First-principles data

When a chlorine-on-selenium substitution (ClSe) (next to 2 Sn and 1 Ta) in TaSnS₂Se₂ (Pm, No. 6) (1 in every 8 substituted) is calculated with r²SCAN+D3(BJ), the ΔE_sub is -1.1 eV. We ran MACE-MPA-0 (machine-learned potential) on a vanadium-on-tungsten substitution in tetragonal tungsten silicide (I4/mmm, No. 139) (-1.2% (001) epitaxial strain, dopant fraction 1/9) and found that its ΔE_sub is -0.3 eV.